First-principles data

Ga2ZnBa8(110) surface (space group C2/m), 5.5 Å slab
functional: PBEsol
nearest-neighbor distance averaged over all atoms: 3.352 Å
height difference between the highest and lowest nuclei in the film: 5.301 Å
minimum nearest-neighbour distance: 3.267 Å

PdLa2As(001) surface (space group Cmcm), 8.7 Å slab
functional: r²SCAN
nearest-neighbor distance averaged over all atoms: 2.905 Å
height difference between the highest and lowest nuclei in the film: 6.577 Å
minimum nearest-neighbour distance: 2.824 Å

NiPtFe, film, in (100) orientation,, slab thickness of about 8 Å, indexed in the ordered cell, Fe atoms nearest the surface replaced with Pd
functional: PBEsol
nearest-neighbor distance averaged over all atoms: 2.522 Å
thickness excluding van der Waals radii: 6.524 Å
first-neighbor distance from a substitutional site to the film's host atoms: 2.537 Å

Ru4TiGe3(100) surface (space group I4/mmm), 6.4 Å slab
functional: r²SCAN
nearest-neighbor distance averaged over all atoms: 2.525 Å
height difference between the highest and lowest nuclei in the film: 4.657 Å
minimum nearest-neighbour distance: 2.470 Å

Ga2CuSc2(100) surface (space group P4/mbm), 6.4 Å slab
functional: r²SCAN
nearest-neighbor distance averaged over all atoms: 2.609 Å
height difference between the highest and lowest nuclei in the film: 5.300 Å
minimum nearest-neighbour distance: 2.469 Å

La5InSe4 (space group I4/m), (110) surface, 13.7 Å film
functional: r²SCAN
nearest-neighbor distance averaged over all atoms: 2.993 Å
height difference between the highest and lowest nuclei in the film: 12.69 Å
minimum nearest-neighbour distance: 2.880 Å

Zr4AgZn (space group P4/mmm), (101) surface, 9.4 Å film
functional: r²SCAN
nearest-neighbor distance averaged over all atoms: 2.943 Å
height difference between the highest and lowest nuclei in the film: 8.053 Å
minimum nearest-neighbour distance: 2.850 Å

zircon-type VDyO4(110) surface, 5.0 Å slab
functional: PBEsol
nearest-neighbor distance averaged over all atoms: 1.794 Å
height difference between the highest and lowest nuclei in the film: 4.495 Å
minimum nearest-neighbour distance: 1.683 Å